Formula, Symmetry, System, Functional, Lattice thermal conductivity along the a axis [W/mK], "κL,b [W/mK]", κL along c [W/mK]
AlTaO₄, C2/m, at 600 K, DFT-r2SCAN, 6.7, 10, 7.0